[PBEsol ΔSCF on r2SCAN+rVV10 geometries] bare Co(0001), surface Co atom (bonded to 9 Co, and to C and Mo of the adsorbate; level with the adsorbate-free surface's top heavy atom) beside intact adsorbed Mo(CO)6, coverage 1.19 per nm² (remark: its lab check passed, but had no case like this; at best metastable, as a reacted form is lower; about the mean of a spin-split line): ΔBE(Co 2p3/2) vs. the substrate peak = -0.01 eV